Calculations on an ultrathin sheet of PbSnO2 (space group P4/nmm) (2-layer) with PBE0@PBE yield an ionization energy of 6.3 eV.

With PBE+D3, we obtain for a sheet of BiSbSe3 (space group R3m) (2 layers) (remark: doubtful) an electron affinity of 5.0 eV.

With PET-OMat-S (machine-learned potential), we obtain for a neutral Va(In) center (next to 1 P and 3 Sb) in In2AlPSb2 (space group P3m1) (24-atom host supercell, chemical potentials taken from the elemental phases) a formation energy of 1.7 eV.

With PBE+D3(BJ), we obtain for a neutral O(i) center in NbMoS2Se2 (space group P3m1) (-0.8% biaxial (0001) strain, 24-atom supercell, elemental reference states) a formation energy of -0.8 eV.

With LDA, we obtain for Cd4Se3S (space group P-43m) a volume of 27 Å³/atom.

With GGA-PBEsol, we obtain for a (100) slab of MgHg4Te5 (space group I-4m2) (thickness t = 4.6 Å) a mean distance to the nearest neighbour of 2.746 Å, a distance between the film's outermost nuclei of 3.300 Å and a shortest distance between two atoms of 2.734 Å.

Calculations on Bi substituting for Se (site 2 of 2) in Cd5S3Se2 (space group Cm) (16.7% Bi) with r²SCAN yield a largest spin moment on one atom of 0.223 μB.

Calculations on a neutral Ga(P) center (next to 1 Al and 3 Ga) in GaAlP2 (space group R3m) (28-atom host supercell, chemical potentials taken from the elemental phases) with GGA-PBE (remark: doubtful: it includes the strain energy of another functional's geometry) yield a formation energy of 3.2 eV.

With LDA, we obtain for HfZrTi2O8 (space group Pmmm) a theoretical band gap of 1.8 eV.

With GGA-PBEsol, we obtain for the (10-10) surface of Sc5AlN6 (space group P31m) (5.4 Å film) an ionization energy of 3.1 eV.

Calculations on a neutral Va(Se) center (5-fold site) in La4Se3O4 (space group Amm2) (33-atom host supercell, chemical potentials taken from the elemental phases) with GGA-PBEsol (remark: doubtful) yield a formation energy of 0.9 eV.

With GGA-PBE, we obtain for AlGa3P2As2 (space group R3m) (remark: doubtful: the cell and its end members may not have kept one structure) an energy of mixing from Al2PAs and Ga2PAs in the R3m structure of 5.164 meV/atom.